Computed values

Q: What does rVV10 give for Cl$_{4}$OOsTl [C2/m, No. 12] (+3% biaxial strain in the (100) plane) (remark: without LO-TO splitting)?
A: The ω$_{max}$(Γ) is 550 cm-1.

Task: estimate the r2SCAN meta-GGA result for MgScCuP2 [P3m1].
Answer: formation energy from the elements -0.97 eV per atom

Q: What does GFN1-xTB (tight binding) give for B$_{3}$N$_{2}$P [I$\bar{4}$m2, No. 119] (+3% uniaxial strain along [100])?
A: The strain energy E$_{s}$ is 11.78 meV per atom and the σ$_{uniaxial}$ (tensile > 0) is 15.69 GPa.

Task: estimate the HSE06 hybrid DFT result for ordered HgSe$_{0.75}$Te$_{0.25}$ [R3m, No. 160] (-1.2% biaxial strain in the (11-20) plane).
Answer: calculated band gap 0.00 eV

Q: What does HSE06 hybrid DFT give for intermetallic Hf$_{3}$Sn [Pm$\bar{3}$m, No. 221] (remark: without LO-TO splitting)?
A: The ω$_{max}$(Γ) is 153 cm-1.

Q: What does DFT (PBEsol) give for intermetallic Y$_{4}$Ga$_{2}$Al [R$\bar{3}$m, No. 166] (on the lattice of Ca4Ga2Al)?
A: The N(E) within ~0.2 eV of E$_{F}$ is 0.932 states/eV per atom.

Q: What does DFT (PBEsol) give for TiSiSb [P4/nmm]?
A: The bulk resistivity at room temperature is 20.7 micro-ohm cm.

Task: estimate the DFT (PBEsol) result for RbCs2OCl [P4/mbm].
Answer: V/N 33.9 Å³ per atom

Q: What does r²SCAN+SOC give for niobium zirconium titanium nitride (NbZr$_{2}$TiN$_{4}$) [Pmm2, No. 25]?
A: The N(E) within ~0.2 eV of E$_{F}$ is 0.360 states/eV per atom.

Task: estimate the DFT (PBEsol) result for intermetallic NbRu$_{2}$Pt [P4/mmm, No. 123].
Answer: bulk resistivity at room temperature 12.0 micro-ohm cm

Task: estimate the HSE06 hybrid DFT result for ZrV3 [Fm-3m] (on the lattice of TiV3).
Answer: N(E) within ~0.2 eV of E$_{F}$ 0.970 states/eV per atom and average band velocity magnitude at E$_{F}$ 4.895 10⁵ m/s

Task: estimate the MACE-MPA-0 (machine-learned potential) result for intermetallic Pt$_{2}$Ni$_{3}$ [R$\bar{3}$m, No. 166] (remark: without LO-TO splitting).
Answer: ω$_{max}$(Γ) 265 cm-1

Task: estimate the GW (G0W0 from r²SCAN) result for Cl$_{2}$HfI$_{4}$K$_{2}$ [C2/m, No. 12] (+2.4% uniaxial strain along [001]).
Answer: calculated E$_{g}$^dir 4.400 eV

Task: estimate the r2SCAN meta-GGA result for BiMg$_{2}$P$_{3}$Si$_{2}$ [C2, No. 5] (remark: doubtful).
Answer: low-frequency dielectric constant 12.3

Task: estimate the PET-OMAD-S (machine-learned potential) result for intermetallic LaY$_{4}$ [I4/m, No. 87].
Answer: elastic stiffness constant C$_{44}$ 21.55 GPa, Poisson's ratio (Hill) 0.303, polycrystalline longitudinal sound velocity 3.225 km/s, aggregate shear-wave velocity V$_{S}$ 1.715 km/s and Debye temperature from elastic constants 180.3 K

Q: What does rev-vdW-DF2 give for Ba2SrMg [F-43m] (remark: doubtful)?
A: The N(E) within ~0.2 eV of E$_{F}$ is 1.172 states/eV per atom and the average band velocity magnitude at E$_{F}$ is 2.539 10⁵ m/s.